Simulation summary

With HSE06, we obtain for the (11-20) surface plane of BeSrAsH [P3m1] (9.9 Å thick film) a distance between the film's outermost nuclei of 9.926 Å and a shortest distance between two atoms of 1.423 Å.
With HSE06, we obtain for the (100) surface plane of SrLi₂AsH [Cmcm] (6.3 Å thick film) a distance between the film's outermost nuclei of 4.443 Å and a shortest distance between two atoms of 1.805 Å.
Calculations on the (101) surface plane of PtCr [P4/mmm] (8.7 Å thick film) with PBEsol (remark: not the ground state; doubtful) yield a distance between the film's outermost nuclei of 6.515 Å.
Calculations on the (110) surface plane of PdFr₂H₆ [Fm-3m] (9.6 Å thick film) with HSE06 yield a distance between the film's outermost nuclei of 8.568 Å and a shortest distance between two atoms of 1.603 Å.
With HSE06, we obtain for the (11-20) surface plane of MnNaCs₂H₆ [P-3m1] (6.2 Å thick film) a distance between the film's outermost nuclei of 4.822 Å and a shortest distance between two atoms of 1.648 Å.
With r²SCAN, we obtain for the (10-10) surface plane of Bi₂BaLi₄ [R-3m] (7.0 Å thick film) (remark: doubtful: the cells may differ in a second way, such as a distortion that only some of them made, so their differences needn't come from the stated change) a distance between the film's outermost nuclei of 7.017 Å.
Calculations on the (110) surface of MgNi2H3 [Cmce] (8.0 Å film) with r²SCAN yield a distance between the film's outermost nuclei of 7.301 Å and a shortest distance between two atoms of 1.574 Å.
Calculations on the (101) surface plane of gamma-ZrH (10.8 Å thick film) with r²SCAN yield a distance between the film's outermost nuclei of 9.787 Å and a shortest distance between two atoms of 1.996 Å.
Calculations on the (110) surface plane of AgHS [Ama2] (6.5 Å thick film) with r²SCAN yield a distance between the film's outermost nuclei of 5.739 Å and a shortest distance between two atoms of 1.344 Å.
With HSE06, we obtain for the (10-10) surface plane of K₂HF [R-3m] (6.7 Å thick film) a distance between the film's outermost nuclei of 6.860 Å and a shortest distance between two atoms of 2.437 Å.
Calculations on the (100) surface of Ga8Al3 [C2/m] (12.8 Å film) with r²SCAN yield a distance between the film's outermost nuclei of 12.20 Å.
Calculations on the (11-20) surface plane of HfTeH₂ [R3m] (5.3 Å thick film) with HSE06 yield a distance between the film's outermost nuclei of 4.661 Å and a shortest distance between two atoms of 1.884 Å.
With HSE06, we obtain for the (010) surface plane of diaspore-type HGaO₂ (5.9 Å thick film) a distance between the film's outermost nuclei of 5.107 Å and a shortest distance between two atoms of 0.983 Å.
With HSE06, we obtain for the (111) surface plane of RuMg₂H₆ [Fm-3m] (15.2 Å thick film) a distance between the film's outermost nuclei of 13.49 Å and a shortest distance between two atoms of 1.668 Å.
With PBEsol, we obtain for the (110) surface plane of LiHTe [Pmc2₁] (11.2 Å thick film) a distance between the film's outermost nuclei of 10.47 Å and a shortest distance between two atoms of 1.676 Å.
Calculations on the (001) surface plane of Fr₅HF₄ [I4/m] (6.1 Å thick film) with HSE06 yield a distance between the film's outermost nuclei of 3.196 Å and a shortest distance between two atoms of 2.911 Å.
With PBEsol, we obtain for the (100) surface of LaScAl2O6 [Imm2] (7.9 Å film) (remark: doubtful: the cell's symmetry or starting geometry may have kept it from a lower structure) a distance between the film's outermost nuclei of 7.332 Å.
With HSE06, we obtain for the (110) surface plane of CoLiNa₂H₆ [Fm-3m] (9.9 Å thick film) a distance between the film's outermost nuclei of 9.507 Å and a shortest distance between two atoms of 1.505 Å.
Calculations on the (110) surface plane of RhSrKH₆ [F-43m] (10.8 Å thick film) with HSE06 yield a distance between the film's outermost nuclei of 10.30 Å and a shortest distance between two atoms of 1.641 Å.
With HSE06, we obtain for the (110) surface of Sr2PtH6 [Cmce] (7.7 Å film) a distance between the film's outermost nuclei of 7.050 Å and a shortest distance between two atoms of 1.649 Å.
Calculations on the (10-10) surface plane of Fr₂HCl [R-3m] (8.2 Å thick film) with HSE06 yield a distance between the film's outermost nuclei of 7.367 Å and a shortest distance between two atoms of 2.862 Å.
With r²SCAN, we obtain for the (100) surface of Ni2AuZn [Pmmn] (8.5 Å film) (remark: doubtful: the cells may differ in a second way, such as a distortion that only some of them made, so their differences needn't come from the stated change) a distance between the film's outermost nuclei of 6.612 Å.
With HSE06, we obtain for the (100) surface plane of CaHOF [Pmn2₁] (7.0 Å thick film) a distance between the film's outermost nuclei of 6.159 Å and a shortest distance between two atoms of 0.961 Å.
With r²SCAN, we obtain for the (11-20) surface plane of Au₃BaSi [R3m] (6.8 Å thick film) (remark: doubtful: the cells may differ in a second way, such as a distortion that only some of them made, so their differences needn't come from the stated change) a distance between the film's outermost nuclei of 6.477 Å and a shortest distance between two atoms of 2.401 Å.
With HSE06, we obtain for the (100) surface of TlHF2 [I4/mcm] (14.6 Å film) a distance between the film's outermost nuclei of 13.08 Å and a shortest distance between two atoms of 1.022 Å.
With r²SCAN, we obtain for the (110) surface plane of In₂Ge [Fm-3m] (4.8 Å thick film) a distance between the film's outermost nuclei of 2.707 Å.
With HSE06, we obtain for the (11-20) surface plane of ordered Cs₀.₈K₀.₂H [R-3m] (4.3 Å thick film) a distance between the film's outermost nuclei of 2.274 Å and a shortest distance between two atoms of 2.601 Å.
Calculations on the (100) surface plane of Cu₂Ce₂Mg [P4/mbm] (3.9 Å thick film) with PBEsol (remark: doubtful) yield a distance between the film's outermost nuclei of 2.567 Å.
With HSE06, we obtain for the (11-20) surface plane of BiMgBaH [P3m1] (4.8 Å thick film) a distance between the film's outermost nuclei of 3.232 Å and a shortest distance between two atoms of 1.866 Å.
With HSE06, we obtain for the (100) surface plane of NiRb₂H₄ [I4/mmm] (11.7 Å thick film) a distance between the film's outermost nuclei of 10.76 Å and a shortest distance between two atoms of 1.517 Å.
With r²SCAN, we obtain for the (10-10) surface of La3IrSn3Ge2 [P-62m] (13.2 Å film) (remark: doubtful: the cells may differ in a second way, such as a distortion that only some of them made, so their differences needn't come from the stated change) a distance between the film's outermost nuclei of 11.80 Å.
Calculations on the (010) surface plane of CaHOAt [C2/m] (10.4 Å thick film) with HSE06 yield a distance between the film's outermost nuclei of 9.177 Å and a shortest distance between two atoms of 0.958 Å.